SiO2 on Si0.5Ge0.5(001) with the in-plane lattice parameter of the Si0.5Ge0.5 fixed to that of Si, Si dangling bond (backed by two Si and one Ge, a model of the Pb1 centre) with added H near the interface, 1.0 Å into the Si0.5Ge0.5 from interface 1 / r2SCAN meta-GGA (remark: one site in one model; shallow levels aren't counted; a lower structure may be missing) / stable charge state for E_F from E_V to E_C in Si0.5Ge0.5 0.00 e
Ge on Si's site near the interface of pseudomorphic Si0.5Ge0.5 on Si(001), 7.5 Å into the Si from interface 1, at a site bonded to 4 Si / r2SCAN meta-GGA (remark: one site in one model; shallow levels aren't counted) / stable charge state for E_F from E_V to E_C in Si0.5Ge0.5 0.00 e
O interstitial near the interface between HfO2/SiO2 and Si0.5Ge0.5(001) strained to Si, 0.1 Å into the amorphous SiO2 from interface 1, the upper (001) face of Si0.5Ge0.5 against SiO2, bonded to 2 Si at charge 0, bonded to 2 Si at charge -2 / r2SCAN meta-GGA (remark: one site in one model; shallow levels aren't counted; the defect moves or rebonds away from this site) / stable charge state for E_F from E_V to E_C in Si0.5Ge0.5 0.00 e